According to PET-OMAD-S+D3(BJ) (machine-learned potential), Mg4AlGa3Te4Se6 in Cm has a shear modulus (Hill average) of 16.48 GPa, a Young's modulus (Hill average) of 44.01 GPa, a highest zone-centre vibration of the computed cell of 366.9 cm⁻¹, an energy of mixing from Mg2Ga2Te2Se3 and Mg2Al2Te2Se3 in the P-3m1 structure of -0.318 meV/atom and a Poisson's ratio (Hill average) of 0.335. At the HSE06 level, a neutral Ca vacancy in BaCaZnSe3 in Cmcm (36-atom cell) shows a calculated widest gap near the Fermi level of 2.394 eV, a calculated gap between filled and empty levels of 0.000 eV, a net spin moment of the cell of 1.998 μB and a largest spin moment on one atom of 0.224 μB. According to r2SCAN, O replacing Cl in B1 KCl (6.25% O substitution) has a net spin moment of the cell of 0.997 μB and a largest spin moment on one atom of 0.781 μB. According to rVV10, a freestanding sheet of Pt5Se7Te3 in Cm (2-layer-thick film) has a cleavage energy of 0.63 J/m². At the PET-MAD-S 1.6 (machine-learned potential) level, Hf3S4Te2 in C2/m (remark: doubtful: it includes the strain energy of another functional's geometry) shows an energy of formation of -1.54 eV per atom. At the LDA level, Ca replacing Ru in orthorhombic RuB2 (on 1 of 8 sublattice sites) (remark: doubtful: it includes the strain energy of another functional's geometry) shows a substitution energy of 4.24 eV. According to MACE-MPA-0 (machine-learned potential), HfAu2Al in P63/mmc has a bulk modulus of 143 GPa. According to BEEF-vdW, WHfTeS3 in Cm has a density of states within about 0.4 eV of the Fermi level of 0.516 states/eV per atom. At the PBEsol level, CuPSe in Pnma shows an energy of formation of -0.14 eV per atom. According to LDA, a freestanding sheet of SnAu2F8 in P-1 (2-layer-thick film) has a mean electron mass of 2.38 electron masses. According to HISS, the (10-10) surface of Sc2Co3Ga in P63/mmc (12.9 Å film) has a work function of 3.40 eV. According to r2SCAN+SOC, the Pd2Se3(010) surface in Pbcn (13.0 Å thick layer) (remark: doubtful: it includes the strain energy of another functional's geometry) has a surface energy of 0.61 J/m².